Computed values

When CdGa6As4Se4 in F-43m is calculated with hybrid DFT (HSE06), the calculated energy band gap is 0.8 eV.
We ran DFT (r2SCAN) on the (21-31) surface of AlSi7C7N in R3m (remark: may be polar) and found that its surface energy γ is 3.3 J m-2.
We ran DFT (r2SCAN) on hexagonal SrLaY$_3$Ge$_3$O$_{13}$ in P6$_3$, no. 173 and found that its shear modulus μ is 52 GPa and its E-modulus is 137 GPa.
We ran hybrid DFT (HSE06) on trigonal yttrium oxytelluride in P-3m1, no. 164 (temperature: 300) and found that its κ$_{ph}$ at 300 K along the most thermally conductive direction, from the BTE at the HSE06 level is 10.22 W m-1 K-1, its directionally averaged lattice thermal conductivity κ$_L$ of the isotopically pure crystal at 300 K from the HSE06 phonon BTE is 10.19 W m-1 K-1, its four-phonon scattering fraction for heat-carrying phonons at 300 K (BTE, HSE06) is 5.0 %, its cutoff MFP giving half of the total lattice thermal conductivity at 300 K by the BTE with the HSE06 hybrid functional is 33.9 nm, its HSE06 lattice thermal conductivity in the a direction at 300 K from the phonon BTE is 10.22 W m-1 K-1 and its κ$_{lat}$ along the b axis at 300 K from the phonon Boltzmann equation in HSE06 is 10.22 W m-1 K-1.
We ran hybrid DFT (HSE06) on rhombohedral NpNbO$_6$ in R-3, no. 148 and found that its calculated energy band gap is 2.5 eV.
When rhombohedral Li$_2$NbSbO$_6$ in R3, no. 146 is calculated with DFT (r2SCAN), the enthalpy of formation is -2.3 eV/atom.
When hexagonal InGePS in P6$_3$mc, no. 186 is calculated with HSE06 with spin-orbit coupling where it matters, at 300 K, the n-type DOS effective mass m$_d$* at the HSE06 level is 2.25 m_0.
When hexagonal ordered NaCuSe$_{0.5}$S$_{0.5}$ in P-6m2, no. 187 is calculated with r²SCAN+rVV10 with independent particles and HSE06's gap, at long wavelengths, the static birefringence Δn (IPA) is 0.506 and the index of refraction n(λ → ∞) at the independent-particle level is 2.50.
When tetragonal YSbO$_4$ in I4$_1$/a, no. 88 is calculated with DFT (r2SCAN), the net magnetic moment μ is 0.0 μ_B/atom.
When monoclinic SrTa$_2$Si$_4$O$_{14}$ in Cm, no. 8 is calculated with a learned potential, harmonic, on a structure that the potential relaxed and DFT didn't, the wavenumber of the lowest-lying q = 0 optical phonon computed with an ML potential (negative for an unstable mode) is 30 1/cm, the ω$_{max}$(Γ) (MLIP, no LO-TO splitting) is 1231 1/cm, the minimum phonon frequency over cell-doubling q-points with a machine-learned interatomic potential (negative values denote imaginary frequencies) is -43 1/cm, the largest imaginary phonon frequency from a machine-learning potential (given as negative, 0 if none) is -43 1/cm and the phonon ω$_{max}$ (MLIP) is 1296 1/cm.
When cubic ordered In$_{0.75}$Al$_{0.25}$P in P-43m, no. 215 is calculated with DFT (r2SCAN), the enthalpy of formation is -0.5 eV/atom.
We ran HSE06+D3 on rhombohedral ordered Ga$_{0.5}$Al$_{0.5}$Sb in R3m, no. 160 and found that its enthalpy of formation is -0.2 eV/atom.
When cubic Li$_3$Pd$_4$Be$_{16}$Al in P-43m, no. 215 is calculated with DFT (PBEsol), the electrical resistivity of a square nanowire 8 nm wide at 300 K is 37.4 uOhm cm.
When the (011) surface of Sr2La2Ge2O9 in P21/c is calculated with DFT (r2SCAN), the surface energy γ is 1.0 J m-2.
We ran DFT (r2SCAN) on rhombohedral Al$_3$Si$_2$ in R-3m, no. 166 and found that its D$_{calc}$ is 3.05 g/cm3, its formation energy ΔE$_{cp}$ relative to the most competing phases is 260 meV/atom, its cohesive energy is 3.77 eV/atom and its Fermi-level density of states is 0.35 per eV per atom.
When hexagonal LaPa$_6$TaO$_{19}$ in P-6c2, no. 188 (no spin) is calculated with DFT (r2SCAN), the mean atomic volume is 16 Å^3/atom.